First-principles data

Within PBEsol on HSE06 geometries, the V$_{\mathrm{N}}$–Be$_{\mathrm{B}}$ pair in h-boron nitride in P6$_3$/mmc, No. 194 (at the measured lattice, charge +1, spin 1/2, about Cs symmetry) (remark: this charge is never the stable one) is found to have a net unpaired spin on all boron atoms combined of 0.78 electrons, a net unpaired spin on all beryllium atoms combined of 0.06 electrons and a net unpaired spin on all nitrogen atoms combined of 0.16 electrons.

Within HSE06, the Ni$_{\mathrm{i}}$–B$_{\mathrm{Si}}$ pair in elemental silicon (charge 0, spin 1/2, about Cs symmetry) is found to have a net unpaired spin on all boron atoms combined of 0.05 electrons, a net unpaired spin on all nickel atoms combined of 0.81 electrons and a net unpaired spin on all silicon atoms combined of 0.14 electrons.

The Si$_{\mathrm{N}}$–B$_{\mathrm{Si}}$ pair in β-trisilicon tetranitride (charge +1, spin 1/2, on the N site with 3 Si at a mean 1.73 Å, about C1 symmetry) was studied in HSE06, where its net unpaired spin on all boron atoms combined equals 0.14 electrons, its net unpaired spin on all nitrogen atoms combined equals 0.40 electrons and its net unpaired spin on all silicon atoms combined equals 0.46 electrons.

B on Si's site next to P on Si's site in Si2N2O in Cmc21 (charge -1, spin 1/2, about C1 symmetry) was studied in PBEsol on HSE06 geometries (remark: this charge is never the stable one), where its net unpaired spin on all boron atoms combined equals 0.06 electrons, its net unpaired spin on all nitrogen atoms combined equals 0.28 electrons, its net unpaired spin on all oxygen atoms combined equals 0.14 electrons, its net unpaired spin on all phosphorus atoms combined equals 0.39 electrons and its net unpaired spin on all silicon atoms combined equals 0.14 electrons.

Within DD-PBE0 on HSE06 geometries, B on Mg's site next to Sc on Mg's site in MgO in Fm-3m (charge +1, spin 1/2, about Cs symmetry) is found to have a net unpaired spin on all boron atoms combined of 0.67 electrons, a net unpaired spin on all magnesium atoms combined of 0.04 electrons, a net unpaired spin on all oxygen atoms combined of 0.29 electrons and a net unpaired spin on all scandium atoms combined of 0.00 electrons.

The Y$_{\mathrm{Hf}}$–B$_{\mathrm{Si}}$ pair in hafnon (hafnium orthosilicate) (charge -1, spin 1/2, about Cs symmetry) was studied in DD-PBE0 on HSE06 geometries, where its net unpaired spin on all boron atoms combined equals -0.01 electrons, its net unpaired spin on all hafnium atoms combined equals 0.00 electrons, its net unpaired spin on all oxygen atoms combined equals 1.00 electrons, its net unpaired spin on all silicon atoms combined equals 0.00 electrons and its net unpaired spin on all yttrium atoms combined equals 0.01 electrons.

Within HSE06, the Si$_{\mathrm{C}}$–B$_{\mathrm{C}}$ pair in 4H-carborundum in P6$_3$mc, No. 186 (4H polytype, charge 0, spin 1/2, on the quasi-cubic site of C and the quasi-cubic site of C, about C1 symmetry) is found to have a net unpaired spin on all boron atoms combined of 0.23 electrons, a net unpaired spin on all carbon atoms combined of 0.27 electrons and a net unpaired spin on all silicon atoms combined of 0.50 electrons.